First-principles data

| crystal | space group | theory | remark | result |
|---|---|---|---|---|
| Na₂MgCdF₆ | R3 | LDA | doubtful: it includes the strain energy of another functional's geometry | heat of formation -3.08 eV/atom |
| LiTiRhPb | F4̄3m | PET-OMat-S (machine-learned potential) | without LO-TO splitting | top zone-centre optical mode 368 1/cm |